O vacancy holding one H in amorphous In-Ga oxide (In:Ga = 2:1), no. of sampled sites that can trap electrons: 18, Fermi level position: CBM | HSE06 (remark: a learned potential made the glass; not checked against measurements) | percentage of sites with q = +1 as the lowest-energy charge state: 100 %
dimerized (100) face of Si$_{0.5}$Ge$_{0.5}$, each dimer carrying OH on its silicon atom and H on its germanium atom, with the OH groups zigzagging from side to side along the row, F atom (bonded to Si of the surface; F-surface Si 1.61 Å; one of 2 alike) of reacted ClF3 (split into Cl (on Si) and 3 × F (on Si)), areal coverage of 0.82 per square nanometer | PBEsol ΔSCF on r2SCAN+rVV10 geometries (remark: not checked against measurements; one random arrangement of the alloy; other products may be lower) | core-level F 1s binding-energy shift relative to F bonded to Cl in gaseous ClF$_{3}$, a mean over 3 such atoms: -3.75 eV